First-principles data

With r2SCAN, we obtain for Pb2BiO6 (P-3) a total magnetic moment per atom of 0.00 μB/atom.